* Na3AlP2 (space group Ibam, no. 72): hybrid DFT (HSE06) formation enthalpy -0.60 eV atom⁻¹
* Zr7Te (space group Fm-3m): DFT (r2SCAN) formation enthalpy -0.18 eV atom⁻¹